Calculated properties

formula & space group & method & result \\
\hline
YbBr$_{3}$ & R-3 & r2SCAN+rVV10 & magnitude of m$_{s}$(Yb) with SOC 0.73 μ_B \\
HgMn(SCN)$_{4}$ & I-4 & r2SCAN meta-GGA & magnitude of m$_{s}$(Mn) with SOC 3.92 μ_B \\
Ra$_{2}$Rh$_{3}$O$_{8}$ & P-1 & r2SCAN meta-GGA & magnitude of m$_{s}$(Rh) with SOC 0.35 μ_B \\
BaYbCo$_{4}$O$_{7}$ & Cc & r2SCAN+U & magnitude of m$_{s}$(Yb) with SOC 0.84 μ_B; net spin moment μ$_{S}$ from a spin-orbit calculation 1.91 μB per formula unit \\
NpCl$_{2}$F & Cm & r2SCAN+rVV10 & magnitude of m$_{s}$(Np) with SOC 3.35 μ_B; net spin moment μ$_{S}$ from a spin-orbit calculation 3.88 μB per formula unit \\
TlMn$_{2}$InCl$_{6}$ & C2/c & r2SCAN+U+rVV10 & magnitude of m$_{s}$(Mn) with SOC 4.31 μ_B \\
AgPdPtO$_{4}$ & Imma & r2SCAN meta-GGA & magnitude of m$_{s}$(Pd) with SOC 0.51 μ_B \\
VW2Pt8 & C2/m & r2SCAN meta-GGA & magnitude of m$_{s}$(V) with SOC 1.47 μ_B \\
Cs$_{2}$Pd$_{2}$NpSe$_{4}$ & C2/m & r2SCAN+rVV10 & magnitude of m$_{s}$(Np) with SOC 2.94 μ_B; net spin moment μ$_{S}$ from a spin-orbit calculation 2.55 μB per formula unit \\
PuMgSnH & P4/nmm & r2SCAN meta-GGA & magnitude of m$_{s}$(Pu) with SOC 4.37 μ_B \\
NiSb3(PO4)6 & R3 & r2SCAN+U & magnitude of m$_{s}$(Ni) with SOC 2.17 μ_B; net spin moment μ$_{S}$ from a spin-orbit calculation 2.99 μB per formula unit \\
RbAgUTe$_{3}$ & Cmcm & r2SCAN+rVV10 & magnitude of m$_{s}$(U) with SOC 2.03 μ_B \\
Rb2Au2PuSe4 & C2/m & r2SCAN+rVV10 & magnitude of m$_{s}$(Pu) with SOC 4.16 μ_B \\
La3Ce2PuN6 & C2/m & r2SCAN meta-GGA & magnitude of m$_{s}$(Ce) with SOC 0.43 μ_B; magnitude of m$_{s}$(Pu) with SOC 3.88 μ_B; net spin moment μ$_{S}$ from a spin-orbit calculation 5.43 μB per formula unit \\
Yb$_{3}$AgO$_{6}$ & P-1 & r2SCAN meta-GGA & magnitude of m$_{s}$(Yb) with SOC 0.85 μ_B \\
Sc2TaGe2 & P4/mbm & r2SCAN meta-GGA & magnitude of m$_{s}$(Ta) with SOC 0.56 μ_B \\
PbCu$_{2}$MnCl$_{8}$ & P-1 & r2SCAN+U+rVV10 & magnitude of m$_{s}$(Cu) with SOC 0.44 μ_B; magnitude of m$_{s}$(Mn) with SOC 4.03 μ_B; net spin moment μ$_{S}$ from a spin-orbit calculation 3.00 μB per formula unit \\
Cs2CaMnI6 & P-3m1 & r2SCAN+U+rVV10 & magnitude of m$_{s}$(Mn) with SOC 4.63 μ_B \\
Fe2Pd3Au3 & Pmmm & r2SCAN meta-GGA & magnitude of m$_{s}$(Fe) with SOC 3.50 μ_B \\
Ce$_{2}$Pt$_{2}$Pb & P4/mbm & r2SCAN meta-GGA & magnitude of m$_{s}$(Ce) with SOC 0.75 μ_B \\
CdFeSnO4 & Imma & r2SCAN+U & magnitude of m$_{s}$(Fe) with SOC 3.48 μ_B \\
CaBiOsO$_{6}$ & P-31c & r2SCAN meta-GGA & magnitude of m$_{s}$(Os) with SOC 0.48 μ_B; net spin moment μ$_{S}$ from a spin-orbit calculation 0.91 μB per formula unit \\
Ba$_{3}$Ta$_{2}$VO$_{9}$ & P-3m1 & r2SCAN+U & magnitude of m$_{s}$(V) with SOC 2.10 μ_B \\
Na$_{2}$UNp$_{2}$S$_{6}$ & C2/m & r2SCAN+rVV10 & magnitude of m$_{s}$(U) with SOC 1.94 μ_B; magnitude of m$_{s}$(Np) with SOC 3.40 μ_B; net spin moment μ$_{S}$ from a spin-orbit calculation 9.63 μB per formula unit \\